Calculated properties

| formula | case | method | remark | thermochemical threshold at 0 K [eV] |
|---|---|---|---|---|
| gas-phase ion-pair formation e⁻ + AlH2(OSiMe3) → AlH(OSiMe3)⁺ (rearranged) + H⁻ + e⁻ | - | ωB97M-V//ωB97X-D3(BJ) | not checked against measurements | 9.20 |
| the gas-phase dissociative electron attachment e⁻ + SnH(SiH3) → SnH + SiH3⁻ | - | ωB97M-V//ωB97X-D3(BJ) | not checked against measurements | 0.74 |
| gas-phase ion-pair formation e⁻ + Ni(acac) → Ni⁺ + acac⁻ + e⁻ | acac: acetylacetonato | ωB97M-V//ωB97X-D3(BJ) | not checked against measurements | 8.83 |
| reaction FeF3(g) + e⁻ → FeF2⁺(g) + F(g) + 2e⁻ | - | PBE0-D3(BJ)//ωB97X-D3(BJ) | not checked against measurements | 14.19 |
| gas-phase dissociative electron attachment e⁻ + HNEtMe → CH2NHMe⁻ + CH3 | parent molecule: ethylmethylamine | ωB97M-V//ωB97X-D3(BJ) | not checked against measurements | 3.96 |
| gas-phase dissociative electron attachment e⁻ + SbH(NHMe)2 → SbH(NHMe)⁻ + NHMe | - | ωB97M-V//ωB97X-D3(BJ) | not checked against measurements | 1.33 |
| dissociative electron attachment to gas-phase ZrClBr3 yielding Cl⁻ and ZrBr3 | - | CCSD(T)//ωB97X-D3(BJ) | not checked against measurements | 1.35 |
| gas-phase dissociative ionization e⁻ + 1,3-C4H6 → CH2CHCCH2⁺ + H + 2 e⁻ | parent molecule: 1,3-butadiene | r2SCAN-D4//ωB97X-D3(BJ) | - | 11.60 |
| electron-impact ion-pair formation from gas-phase TiF4(CO) giving TiF3(CO)⁺ and F⁻ | - | PBE0-D3(BJ)//ωB97X-D3(BJ) | not checked against measurements | 10.35 |
| gas-phase dissociative ionization e⁻ + Ru(chd)(CO) → Ru(chd)⁺ + CO + 2 e⁻ | chd: 1,3-cyclohexadiene | r2SCAN-D4//ωB97X-D3(BJ) | not checked against measurements | 8.73 |
| gas-phase DEA channel Zn(NH2)2 + e⁻ → Zn(NH2) + NH2⁻ | - | r2SCAN-D4//ωB97X-D3(BJ) | not checked against measurements | 2.91 |
| dissociative electron attachment to gas-phase AsOCl2 yielding O⁻ and AsCl2 | - | CCSD(T)//ωB97X-D3(BJ) | not checked against measurements | 1.92 |
| dissociative ionization of gaseous PH2(SH) into PH(SH) + H⁺ + 2 e⁻ by electron impact | - | ωB97M-V//ωB97X-D3(BJ) | not checked against measurements | 16.66 |
| the gas-phase dissociative electron attachment e⁻ + SnH2(SiH3) → SnH2⁻ + SiH3 | - | B2GP-PLYP-D3(BJ)//ωB97X-D3(BJ) | not checked against measurements | 0.63 |
| ion-pair process e⁻ + RhI(CO)3 → [RhI(CO)2]⁻ + [CO]⁺ + e⁻ (gas phase) | - | PBE0-D3(BJ)//ωB97X-D3(BJ) | not checked against measurements | 13.10 |
| the gas-phase ion-pair formation e⁻ + Al(NMe2)2 → Al(NMe2)⁺ + NMe2⁻ + e⁻ | - | PBE0-D3(BJ)//ωB97X-D3(BJ) | not checked against measurements | 9.27 |
| gas-phase DEA channel C2F3I + e⁻ → CFI + CF2⁻ | parent molecule: trifluoroiodoethylene | PBE0-D3(BJ)//ωB97X-D3(BJ) | not checked against measurements | 3.69 |
| dissociative electron attachment to gas-phase GaOCl yielding O⁻ and GaCl | - | ωB97M-V//ωB97X-D3(BJ) | not checked against measurements | 1.42 |
| dissociative electron attachment to gas-phase MnOCl yielding O⁻ and MnCl | - | r2SCAN-D4//ωB97X-D3(BJ) | not checked against measurements | 2.77 |
| the gas-phase dissociative electron attachment e⁻ + TaF5(py) → TaF5⁻ + pyridine | py: pyridine | ωB97M-V//ωB97X-D3(BJ) | not checked against measurements | 0.28 |
| gas-phase DEA channel Sn(SiH3)4 + e⁻ → Sn(SiH3)3 + SiH3⁻ | - | CCSD(T)//ωB97X-D3(BJ) | not checked against measurements | 1.37 |
| dissociative electron attachment to gas-phase TiCl(NH2) yielding Cl⁻ and Ti(NH2) | - | ωB97M-V//ωB97X-D3(BJ) | not checked against measurements | 1.50 |
| gas-phase dissociative electron attachment e⁻ + Sn(NMe2)2 → Sn(NMe2)⁻ + NMe2 | - | B2GP-PLYP-D3(BJ)//ωB97X-D3(BJ) | not checked against measurements | 1.99 |
| gas-phase dissociative electron attachment e⁻ + ScH(NHMe)2 → ScH(NHMe)⁻ + NHMe | - | ωB97M-V//ωB97X-D3(BJ) | not checked against measurements | 3.45 |
| the gas-phase ion-pair formation e⁻ + FeCp(NH2) → Fe(NH2)⁺ + Cp⁻ + e⁻ | - | ωB97M-V//ωB97X-D3(BJ) | not checked against measurements | 9.00 |
| dissociative electron attachment to gas-phase GeH2(OH) yielding H⁻ and GeH(OH) | - | B2GP-PLYP-D3(BJ)//ωB97X-D3(BJ) | not checked against measurements | 1.24 |
| gas-phase dissociative ionization e⁻ + SnCl4(py) → SnCl3(py)⁺ + Cl + 2 e⁻ | py: pyridine | r2SCAN-D4//ωB97X-D3(BJ) | not checked against measurements | 9.83 |
| gas-phase dissociative electron attachment e⁻ + InMe2F → InMeF + CH3⁻ | - | r2SCAN-D4//ωB97X-D3(BJ) | not checked against measurements | 2.50 |
| dissociative electron attachment to gas-phase SnCl3Br yielding Cl⁻ and SnCl2Br | - | CCSD(T)//ωB97X-D3(BJ) | not checked against measurements | 0.04 |
| gas-phase ion-pair formation e⁻ + Ta(NtBu)(NEt2) → Ta(NtBu)⁻ + NEt2⁺ (rearranged) + e⁻ | - | B2GP-PLYP-D3(BJ)//ωB97X-D3(BJ) | not checked against measurements; spin-contaminated | 8.73 |
| the gas-phase ion-pair formation e⁻ + GaFCl2 → GaCl2⁺ + F⁻ + e⁻ | - | ωB97M-V//ωB97X-D3(BJ) | not checked against measurements | 9.93 |
| polar dissociation of an isolated Al(SiH3)Cl molecule to AlCl⁺ and SiH3⁻ by electron impact | - | ωB97M-V//ωB97X-D3(BJ) | not checked against measurements | 8.71 |